First-principles data

Zr5Se2S2 in C2/m
functional: AM05
remark: doubtful: it includes the strain energy of another functional's geometry
formation enthalpy: -1.34 eV atom⁻¹

Zn2Sn2P2BiSb in P1, #1
functional: PET-MAD-S 1.6 (machine-learned potential)
formation enthalpy: -0.12 eV atom⁻¹

ordered Sc2Te1.5Se1.5 in C2, #5
functional: OFR2
remark: doubtful: it includes the strain energy of another functional's geometry
formation enthalpy: -1.52 eV atom⁻¹

W7Ta in Pm-3, #200
functional: DFT-PBEsol
formation enthalpy: 0.11 eV atom⁻¹

NiCo3Mn4 in P4/mmm, #123
functional: MACE-MPA-0 (machine-learned potential)
formation enthalpy: -0.06 eV atom⁻¹

Ga2Al2PAs2Sb in P1, #1
functional: PET-OMat-S (machine-learned potential)
formation enthalpy: -0.34 eV atom⁻¹

Sn2ZnCdRb4 in C2/m, #12
functional: r²SCAN+rVV10
remark: doubtful: it includes the strain energy of another functional's geometry
formation enthalpy: -0.25 eV atom⁻¹

Ru4Cr3V in Im-3m, #229
functional: DFT-r2SCAN
formation enthalpy: 0.03 eV atom⁻¹

Sc3Y5As8 in R-3m, #166
functional: optPBE-vdW
formation enthalpy: -1.52 eV atom⁻¹

AlPdMg4 in I422, #97
functional: DFT-PBEsol
formation enthalpy: -0.30 eV atom⁻¹

InAlGa2Se6 in Cm, #8
functional: SevenNet-0+D3(BJ) (machine-learned potential)
formation enthalpy: -0.63 eV atom⁻¹

PtCaP in P-6m2, #187
functional: optB86b-vdW
remark: doubtful: it includes the strain energy of another functional's geometry
formation enthalpy: -1.15 eV atom⁻¹